First-principles data

## Ga(C7H4O3)(H2O)4⁺ (aq), octahedral, singlet, ligand bound by 1 carboxyl O and 1 phenolic O; ligand, in any protonation state: salicylate
B3LYP-D4/C-PCM with no outer waters results
d(Ga–O_phenolic): 1.877 Å
Ga–O coordination distance for the bound carboxyl group: 1.902 Å
shortest Ga–OH2 bond length: 2.038 Å
longest Ga–water bond distance: 2.064 Å